Calculated properties

- rhombohedral CoNiSi₄ [R-3m], Cu substituting for Ni, 1 in 4: MACE-MPA-0 (machine-learned potential) energy of substitution 2.0 eV
- In3GaSe2S2 [P3m1], As substituting for Se (site 1 of 2), 1 in 8: PBE+D3(BJ) energy of substitution 1.8 eV